First-principles data

r2SCAN+rVV10 predicts that orthorhombic TlAgTe(001) on an orthorhombic LaBO3(100) substrate has a work of separation of 0.60 J/m², a shortest distance across of 2.36 Å and an interface dipole of 0.59 eV.
r2SCAN+rVV10 predicts that the TiN(001)/spinel-type MgAl2O4(001) interface (remark: this method failed a lab check: a work of adhesion's change between two substrates) has a work of separation of 2.38 J/m² and a work of adhesion (at most twice the metal's surface energy) of 2.38 J/m².
r2SCAN+rVV10 predicts that the CuPd(110)/In2O3(01−12) (corundum type) interface (remark: this method failed a lab check: a work of adhesion's change between two substrates) has a work of separation of 1.75 J/m², a work of adhesion (at most twice the metal's surface energy) of 1.75 J/m² and a contact angle of 96 degrees.
r2SCAN+rVV10 predicts that hexagonal Sc2O2S(0001) on a tetragonal LuVO4(100) substrate has a work of separation of 1.02 J/m², a shortest distance across of 2.08 Å and an interface dipole of -0.76 eV.
r2SCAN+rVV10 gives orthorhombic RuSb2(110) on a rhombohedral RbHoSe2(10-14) substrate a work of separation of 0.48 J/m², a shortest distance across of 2.75 Å and an interface dipole of 1.11 eV.
r2SCAN+rVV10 predicts that β-Ta2N(10-10) on an orthorhombic Sb2S3(100) substrate (remark: this method failed a lab check: work of separation) has a work of separation of 2.47 J/m².
r2SCAN+rVV10 predicts that tetragonal AlInAs2(112) [zincblende (110)] on a tetragonal ZnSnAs2(110) substrate, fit 2 has a work of separation of 1.60 J/m², a shortest distance across of 2.44 Å and an interface dipole of -0.06 eV.
r2SCAN+rVV10 gives cubic ZrRh3(111) on an α-Ti3SiC2(0001) substrate a work of separation of 5.15 J/m², a shortest distance across of 2.34 Å and a contact potential of -0.31 eV.
r2SCAN+rVV10 gives orthorhombic Ir3Si4(100) on a hexagonal Ti(10-11) substrate a work of separation of 4.52 J/m², a shortest distance across of 2.44 Å and a contact potential of 0.56 eV.
r2SCAN+rVV10 predicts that cubic GaP(110) on an orthorhombic AlInN2(100) [wurtzite (11-20)] substrate has a work of separation of 1.28 J/m², a shortest distance across of 1.73 Å and an interface dipole of 0.65 eV.
r2SCAN+rVV10 gives CaFe2O4-type SrY2O4(001) on a cubic SrSe(100) substrate a work of separation of 0.70 J/m², a shortest distance across of 2.39 Å and an interface dipole of -0.01 eV.
r2SCAN+rVV10 predicts that cubic Fe4N(111) on an orthorhombic Cu3Sn(100) substrate has a work of separation of 3.36 J/m², a shortest distance across of 2.53 Å and a contact potential of -0.07 eV.